Calculated properties

amorphous InZnO_x (In/Zn = 2/1), O atom (bonded to 4 In at 2.19 to 2.22 Å), pristine structure from quench run 2 by r2SCAN with semicore states (remark: such values missed their lab check; a learned potential made the glass) -> C_Q (e²qQ/h) of ¹⁷O -1.80 MHz
gas-phase dissociation InCl2(NEtMe) → InCl2 + NEtMe by r2SCAN-D4//ωB97X-D3(BJ) (remark: not checked against measurements) -> ΔE_diss(0 K) 2.09 eV
zinc-blende GeSi (space group F-43m), P_Si-H_i associate, chemically ordered alloy, most stable configuration at every charge state by DD-r2SCAN (remark: not checked against measurements) -> lowest principal value of the force dipole tensor at defect charge q = 0 (positive when it dilates the crystal) 0.2 eV, middle principal value of the elastic dipole tensor Pij at q = 0 (positive = expands the crystal) 0.2 eV, elastic dipole tensor, max. principal value (q = 0, > 0 for expansion) 2.6 eV
a-Al2O3 with an OH site density of 7.2 sites/nm², reaction O-H* + MoO2Cl2 → O-MoO2Cl* + HCl at a full inhibitor layer of butylamine (bound by BuNH2 + OH* → C4H10N* + H2O; 3.6 per nm²), simulation cell cross-section 1.11 nm² by rev-vdW-DF2//r2SCAN+rVV10 (remark: not checked against measurements; one patch of a glass that a learned potential made; the slab has a lower form) -> ΔE, separated reactants → adsorbed products -0.22 eV
CH2CHCHO* dissociation to CH2CHCO* + H* at the (0001) surface of ruthenium by RPBE//rev-vdW-DF2 (remark: not checked against measurements) -> reaction energy at infinite separation of the adsorbed species -0.29 eV
intermediate in the aqueous oxidation of the Si-Si bond of SiF2-Si on an edge of a ten-atom cage cut from silicon and capped with H, as on a (100) face (a cluster model of silicon) by HO2⁻, 3 further explicit waters, etchant at 1 mol/L, multistep oxidation; at this point: adduct by ωB97M-V/SMD//B3LYP-D4 -> Si-Si WBO (bond to leaving group) 0.88, intrinsic atomic orbital (IAO) charge on the Si center 1.25 e, leaving Si atom charge (IAO) -0.04 e, Wiberg bond order of the new Si–O bond 0.52
CSi (space group F-43m), C PKA, 4 Si nearest neighbours, 184-atom supercell at 0 K, initial velocity ~3° from [100] and 52° from the vector to one of those neighbours, aimed to pass 0.2 Å from the C atom 4.3 Å ahead by r2SCAN molecular dynamics -> peak kinetic energy of any non-PKA atom (11.9 eV recoil) 1.2 eV, peak kinetic energy of any non-PKA atom (14.3 eV recoil) 2.2 eV, peak kinetic energy of any non-PKA atom (17.2 eV recoil) 2.3 eV, peak kinetic energy of any non-PKA atom (18.8 eV recoil) 1.1 eV, peak kinetic energy of any non-PKA atom (20.6 eV recoil) 1.0 eV
polar orthorhombic (Pca21) Hf0.5Zr0.5O2 with Ca on 3.12% of the cation sites and compensating vacancies on 1.56% of the O sites, stress-free, Zr16Hf15CaO63 SQS supercell, one configuration by DFT-HSE06 -> tr(ε^S)/3 (static, relative) 22.8, static dielectric tensor component ε11 at fixed strain, with 1 along the long axis a 19.8, κ along b (static, fixed strain) 24.1, static relative permittivity εr along the polar c-axis at constant strain 24.6